- tetragonal Pr₂CoAl₄Si₂ [I4/mmm]: r²SCAN formation enthalpy -0.59 eV atom⁻¹
- tetragonal CsNaCdS₂ [I4̄m2]: HSE formation enthalpy -1.05 eV atom⁻¹
- HfTiO4 [P-1]: r²SCAN r2SCAN-calculated ε_inf 5.32
- monoclinic CrV₂O₅ [Cc]: r²SCAN+U bulk modulus B_0 214 GPa
- monoclinic GaZr₆N₃(100) surface [P2₁/m]: r²SCAN surface formation energy 1.76 J/m²
- monoclinic Ta₅NbC₆ [C2/m]: GGA-PBEsol bulk modulus B_0 341 GPa
- hexagonal SrAlGe [P6̄m2]: r²SCAN+rVV10 average volume per atom 25.2 A^3/atom
- chalcopyrite zinc tin diarsenide(116) surface: r²SCAN+rVV10 surface formation energy 0.87 J/m²
- Nb3W(PO4)6 [R3]: HSE calculated lowest direct bandgap 0.27 eV
- triclinic Sr₈Al₁₁MoO₂₄Se₂ [P1]: r²SCAN (remark: the magnetic order is undecided) largest local moment 1.31 μB, μ_0M 0.04 T, energy advantage of parallel spin alignment over the best alternative arrangement 0.0 meV per magnetic atom
- CaMnSiO4 [Pnma]: HSE formation enthalpy -2.81 eV atom⁻¹
- La3AsTe3 [P21/m]: r²SCAN+rVV10 average volume per atom 36.7 A^3/atom